Computed values

Bi2MnTi6 (P-62m, #189) by r2SCAN with spin–orbit coupling → local orbital moment on Mn for spin quantisation along the c axis 0.005 μ_B, orbital magnetic moment of manganese with spins along the b axis 0.003 μ_B
LuCrO2 (P2/c) by r2SCAN with spin–orbit coupling → local orbital moment on Cr for spin quantisation along the c axis -0.017 μ_B, orbital magnetic moment of chromium with spins along the b axis -0.016 μ_B
Ga2Fe7Y3 (R-3m, #166) by r2SCAN with spin–orbit coupling → local orbital moment on Ga for spin quantisation along the c axis -0.001 μ_B, orbital moment μ_L of Ga for spins parallel to the a axis -0.003 μ_B
FeMnSi2 (P4/mmm, #123) by r2SCAN with spin–orbit coupling → local orbital moment on Mn for spin quantisation along the c axis 0.015 μ_B, orbital moment μ_L of Mn for spins parallel to the a axis 0.020 μ_B
Ni2Pt (I41/amd) by r2SCAN with spin–orbit coupling → local orbital moment on Pt for spin quantisation along the c axis 0.113 μ_B, Pt orbital moment for magnetization along [110] 0.106 μ_B
CrCoPt2 (P4/mmm) by r2SCAN with spin–orbit coupling → local orbital moment on Pt for spin quantisation along the c axis 0.064 μ_B, orbital moment μ_L of Co for spins parallel to the a axis 0.066 μ_B
VNi5Pt6 (Cmmm) by r2SCAN with spin–orbit coupling → orbital moment μ_L of V for spins parallel to the a axis -0.002 μ_B
FeLi4GeO6 (C2, #5) by r2SCAN with spin–orbit coupling → Fe orbital moment for magnetization along [101] 0.007 μ_B, orbital magnetic moment of iron with spins along the b axis 0.006 μ_B
Co4Ni4Ir (C2/m) by r2SCAN with spin–orbit coupling → orbital magnetic moment of iridium with spins along the b axis 0.120 μ_B, iridium orbital moment m_orb for the [0.10 0 1] spin direction 0.126 μ_B
Mg2CoGa3 (P63/mmc) by r2SCAN with spin–orbit coupling → orbital moment μ_L of Co for spins parallel to the a axis 0.027 μ_B
IrCd2K2O6 (C2/m, #12) by r2SCAN with spin–orbit coupling → iridium orbital moment m_orb for the [0.56 0 1] spin direction -0.022 μ_B, iridium orbital moment m_orb for the [1 0 −0.20] spin direction 0.006 μ_B
YMo2Fe10 (Immm) by r2SCAN with spin–orbit coupling → orbital magnetic moment of yttrium with spins along the b axis -0.006 μ_B, orbital magnetic moment of molybdenum with spins along the b axis 0.008 μ_B, local orbital moment on Mo for spin quantisation along the c axis -0.004 μ_B
PtPdCoFe (I-4m2, #119) by r2SCAN with spin–orbit coupling → local orbital moment on Fe for spin quantisation along the c axis 0.067 μ_B, local orbital moment on Pd for spin quantisation along the c axis 0.005 μ_B, local orbital moment on Pt for spin quantisation along the c axis 0.117 μ_B, orbital moment μ_L of Fe for spins parallel to the a axis 0.077 μ_B, orbital moment μ_L of Co for spins parallel to the a axis 0.088 μ_B
FeRh3 (I4/mmm) by r2SCAN with spin–orbit coupling → orbital moment μ_L of Fe for spins parallel to the a axis 0.061 μ_B, iron orbital moment m_orb for the [0 1 −0.32] spin direction 0.059 μ_B
Na4FeCl6F (F-43m) by r2SCAN with spin–orbit coupling → local orbital moment on Fe for spin quantisation along the c axis 0.028 μ_B, local orbital moment on Cl for spin quantisation along the c axis 0.003 μ_B, orbital moment μ_L of Fe for spins parallel to the a axis 0.028 μ_B, orbital moment μ_L of Cl for spins parallel to the a axis 0.003 μ_B
SnFeLa (P4/nmm, #129) by r2SCAN with spin–orbit coupling → orbital moment μ_L of La for spins parallel to the a axis -0.010 μ_B, lanthanum orbital moment m_orb for the [0 1 0.30] spin direction -0.011 μ_B, iron orbital moment m_orb for the [0 1 0.30] spin direction 0.078 μ_B